Simulation summary

When platinum cadmium sulfide (PtCdS2) in #123 is calculated with DFT (PBE), the density of states within about 0.2 eV of the Fermi level is 0.320 states/eV per atom, the mean Fermi velocity is 8.690 10⁵ m/s, the shear modulus (Hill average) is 37.04 GPa, the Young's modulus (Hill average) is 99.02 GPa, the elastic constant C11 is 157.6 GPa and the elastic constant C12 is 106.6 GPa.

We ran PBE+D3(BJ) on NbTaS2Se2 in #156 (+3% (0001) biaxial strain, out-of-plane dimension fixed) and found that its density of states within about 0.2 eV of the Fermi level is 0.877 states/eV per atom, its energy relative to the unstrained cell is 22.69 meV/atom and its mean in-plane stress, positive in tension is 6.030 GPa.

We ran DFT (PBEsol) on silver palladium gold germanide (AgPd2AuGe2) in #156 and found that its density of states within about 0.2 eV of the Fermi level is 0.438 states/eV per atom.

We ran DFT (PBEsol) on the Co-Mn compound Co3Mn in #221 (biaxially strained by -0.5% in the (001) plane) (remark: doubtful) and found that its density of states within about 0.2 eV of the Fermi level is 1.908 states/eV per atom, its mean Fermi velocity is 2.186 10⁵ m/s, its energy relative to the unstrained cell is 0.809 meV/atom and its mean in-plane stress, positive in tension is -2.458 GPa.

We ran r2SCAN meta-GGA on titanium vanadium niobium silicide (TiV2NbSi4) in #25 and found that its density of states within about 0.2 eV of the Fermi level is 0.498 states/eV per atom.

When SrCaHfTaO6 in #82 is calculated with DFT (PBE), the density of states within about 0.2 eV of the Fermi level is 0.246 states/eV per atom.

We ran DFT (PBEsol) on Nb2Ge3C5 in #160 and found that its density of states within about 0.2 eV of the Fermi level is 0.357 states/eV per atom.

When the Ni-Cu compound NiCu3 in #187 is calculated with DFT (PBE), the density of states within about 0.2 eV of the Fermi level is 0.506 states/eV per atom and the mean Fermi velocity is 5.486 10⁵ m/s.

When Ti in #229 is calculated with DFT (PBEsol), the density of states within about 0.2 eV of the Fermi level is 2.143 states/eV per atom and the mean Fermi velocity is 3.064 10⁵ m/s.

When lead zirconium niobium oxide (Pb2ZrNbO6) in #123 is calculated with r2SCAN meta-GGA, the density of states within about 0.2 eV of the Fermi level is 0.445 states/eV per atom.

We ran r2SCAN meta-GGA on Ir2PtPdSi4 in Pm (-1.6% biaxial strain in the (001) plane) and found that its density of states within about 0.2 eV of the Fermi level is 0.161 states/eV per atom, its energy relative to the unstrained cell is 8.752 meV/atom and its mean in-plane stress, positive in tension is -6.157 GPa.

We ran rev-vdW-DF2 on eta-Hf3N2 (biaxially strained by +2% in the (0001) plane) and found that its density of states within about 0.2 eV of the Fermi level is 0.305 states/eV per atom, its energy relative to the unstrained cell is 14.69 meV/atom and its mean in-plane stress, positive in tension is 8.235 GPa.

When BiAlAsSb in #160 is calculated with DFT (PBEsol), the density of states within about 0.2 eV of the Fermi level is 0.515 states/eV per atom and the mean Fermi velocity is 9.684 10⁵ m/s.

When nickel aluminum silicide (Ni4AlSi) in #187 is calculated with DFT (PBE), the density of states within about 0.2 eV of the Fermi level is 0.546 states/eV per atom.

When TaWTe4 in P-6m2 is calculated with r2SCAN+rVV10, the density of states within about 0.2 eV of the Fermi level is 0.490 states/eV per atom.

When chromium aluminum boride (Cr3AlB4) in #47 (under uniaxial strain of +3% in the [010] direction) is calculated with DFT (PBEsol), the density of states within about 0.2 eV of the Fermi level is 0.493 states/eV per atom, the energy relative to the unstrained cell is 11.55 meV/atom and the uniaxial stress, positive in tension is 14.33 GPa.

When HfZr4N5 in C2/m (+3% shear strain between [010] and [100]) is calculated with DFT (PBE), the density of states within about 0.2 eV of the Fermi level is 0.341 states/eV per atom, the energy relative to the unstrained cell is 6.623 meV/atom and the shear stress is 5.912 GPa.

When Pb4C3Ge in P-4m2 (+1% biaxial strain in the (001) plane) is calculated with r2SCAN meta-GGA, the density of states within about 0.2 eV of the Fermi level is 0.189 states/eV per atom and the mean in-plane stress, positive in tension is 0.983 GPa.

When barium iron tantalum oxide (Ba2FeTaO6) in #123 is calculated with DFT (PBE) (remark: not the ground state), the density of states within about 0.2 eV of the Fermi level is 0.233 states/eV per atom, the spin polarisation near the Fermi level is -57.90 % and the largest spin moment on one atom is 3.576 μB.

When ruthenium nickel silicide (RuNiSi4) in #166 is calculated with SCAN, the density of states within about 0.2 eV of the Fermi level is 0.334 states/eV per atom.

When Nb5CN4 in R-3m (at 10 GPa) is calculated with r2SCAN meta-GGA, the density of states within about 0.2 eV of the Fermi level is 0.392 states/eV per atom.

We ran rVV10 on cadmium tin sulfide (CdSnS2) in #129 (at 2 GPa) and found that its density of states within about 0.2 eV of the Fermi level is 0.164 states/eV per atom.

We ran DFT (PBEsol) on aluminum indium arsenide (Al2InAs) in #194 (at 2 GPa) and found that its density of states within about 0.2 eV of the Fermi level is 0.430 states/eV per atom.

We ran LAK on the Mo-W-Al compound MoWAl in #107 and found that its density of states within about 0.2 eV of the Fermi level is 0.731 states/eV per atom and its mean Fermi velocity is 3.821 10⁵ m/s.